At the SevenNet-l3i5 (machine-learned potential) level, tetragonal NiRu (space group P4/mmm, no. 123) shows a formation energy per atom of 0.16 eV atom⁻¹.